Calculated properties

Formula	Method	net charge of the adsorbed species by Bader analysis [e]	ΔΦ upon adsorption (1 adsorbate per 1.03 nm²) [eV]	Highest harmonic wavenumber of the adsorbate [cm^-1]
IrCl adsorbed on Ir(111)	rev-vdW-DF2	-0.12	0.07	387